Simulation summary

formula & symmetry & system & functional & remark & smallest-magnitude principal value of the ¹¹B hyperfine tensor [MHz] & intermediate-magnitude principal value of the ¹¹B hyperfine tensor [MHz] & ¹¹B principal hyperfine component A_zz (largest in magnitude) [MHz] & core polarisation term of the ¹¹B isotropic HFCC [MHz] \\
\hline
BN & F-43m & C on B's site next to Si on B's site, charge +1, spin 1/2, about Cs symmetry, nucleus: B with 4 N at 1.54 to 1.57 Å, 2.32 Å from the atom with the most spin, mean of 2 alike & hybrid DFT (HSE06) & this charge is never the stable one; in a test radical the isotropic part was over 25% off the all-electron value & 17.6 & 19.4 & 23.1 & -0.71 \\